Compound, Space group, System, Functional, Remark, Change in net spin moment caused by a single vacancy [μB]
BaZn(CO3)2, R3, neutral O vacancy, r²SCAN, -, 0.00
Ti3Zn3N, "Fd-3m, No. 227", neutral missing N atom (V_N), r²SCAN, -, 0.00
TmPd15In4, "P4/mmm, No. 123", neutral missing In atom (V_In), r²SCAN, 4f moments left out, 0.00
Na4SnSe4, "P-421c, No. 114", neutral missing Se atom (V_Se), r²SCAN, -, 0.00